First-principles data

Compound & Space group & System & Theory & Remark & Result \\
\hline
HfS$_{2}$Se$_{2}$Ta & - & atomically thin sheet & r2SCAN+rVV10 & - & N(E) within ~0.4 eV of E$_{F}$ 0.359 states/eV per atom \\
Ta15W & Pm-3m & Zr substituting for Ta (site 1 of 4), 1 in 30 & PBEsol & - & N(E) within ~0.4 eV of E$_{F}$ 1.240 states/eV per atom \\
Ba2PdCuP2 & P-6m2 & neutral Pd vacancy, 24-atom cell & PBEsol & doubtful & N(E) within ~0.4 eV of E$_{F}$ 0.372 states/eV per atom \\
4Hb-TaSe$_{2}$ & - & substitutional Li impurity at the Ta site (site 1 of 2), on 1 of 12 sublattice sites & rVV10 & - & N(E) within ~0.4 eV of E$_{F}$ 0.579 states/eV per atom \\
Zr$_{4}$MoIr$_{3}$ & I4/mmm, tetragonal & neutral Ir-on-Zr antisite defect, 32-atom supercell & PBEsol & - & N(E) within ~0.4 eV of E$_{F}$ 0.596 states/eV per atom \\
SmRh$_{6}$Ge$_{4}$ & P-6m2, hexagonal & substitutional As impurity at the Ge site (9-fold site), on 1 of 12 sublattice sites & HSE12 & doubtful: the run may have ended in a false, metastable or unconverged electronic or spin state & N(E) within ~0.4 eV of E$_{F}$ 0.243 states/eV per atom; spin polarization P close to the Fermi level 1.17 % \\
Pd$_{2}$Sn & P-62m, hexagonal & - & r²SCAN & - & N(E) within ~0.4 eV of E$_{F}$ 0.292 states/eV per atom \\
Y$_{4}$O & Pm-3m, cubic & substitutional F impurity at the O site, on 1 of 8 sublattice sites & vdW-DF & - & N(E) within ~0.4 eV of E$_{F}$ 1.171 states/eV per atom \\